wurtzite GaN (P63mc), Ca on Ga's site next to Si on Ga's site, charge +1, spin 1/2, about C1 symmetry, nucleus: Ga with 4 N at 1.92 to 1.96 Å, 1.96 Å from the atom with the most spin; r²SCAN on HSE06 geometries; quadrupole coupling eQVzz/h of ⁶⁹Ga: 18.0 MHz; net spin on the atom (in its Voronoi cell): -0.008 electrons